Simulation summary

Compound  Symmetry  Case  Functional  Result  observed
hexagonal TaSiC2  P63mc  -  PET-MAD-S 1.6 (machine-learned potential)  lowest optical phonon at the zone centre (negative if imaginary) 72.49 cm⁻¹  -
orthorhombic In6AlGaS8  Amm2  +1.2% biaxial strain parallel to (010)  r2SCAN  volume 26.1 Å³ per atom  -
rhombohedral AlTaCSi  R3m  -  PET-OMat-S (machine-learned potential)  elastic constant C44 72.40 GPa; Poisson's ratio (Hill average) 0.280; longitudinal speed of sound in a polycrystal 5.941 km/s; transverse speed of sound in a polycrystal 3.287 km/s; elastic Debye temperature 458.9 K  -
eta2-AlCu  -  +2.4% [001] uniaxial strain  r2SCAN  calculated band gap 0.00 eV  unstrained AlCu (C2/m): band gap = 0 eV (metallic, no gap)